First-principles data

Compound, Case, Functional, Remark, Result
B at an Ti site in a-Ti₃₈B₂₅N₃₇, "sample mean, one value per site", r2SCAN, not checked against measurements; a learned potential made the glass, substitutional formation energy referenced to bulk B and bulk Ti 3.23 eV
Sn diffusion along the Σ5(310)[001] STGB in fcc Rh, -, RPBE, the same calculation in r2SCAN missed its lab check, diffusion barrier of the Sn_RhV_Rh pair along [001] 1.27 eV; diffusion barrier of the Sn_RhV_Rh pair along [13̄0] 1.28 eV; migration energy of the Sn interstitial or interstitialcy along [001] 1.29 eV
inward diffusion of N at the Ir(111) surface, "1.7 N atoms/nm², from its most stable site up to 2.15 Å deep to that 2.15 to 4.3 Å deep", rev-vdW-DF2, "not checked against measurements; not the effective barrier, as the route passes a lower minimum that would trap the atom", "saddle-point energy relative to the initial site, ZPE not included 3.45 eV"
a-InGaO (In:Ga = 1:5), "O atom (bonded to 2 In and 2 Ga; 2.70 Å from the defect) at an O vacancy (charge 0; the missing O was bonded to 3 Ga; nearest metals Ga at 1.5 Å, Ga at 2.0 Å, Ga at 2.1 Å, In at 3.5 Å and Ga at 3.7 Å)", r2SCAN, not checked against measurements; a learned potential made the glass; with the core hole its sign may differ, "O 1s binding energy shift in the initial-state approximation, relative to the O mean in the pristine film 0.05 eV; initial-state O 1s core-level binding energy shift relative to the same atom in the defect-free structure 0.14 eV"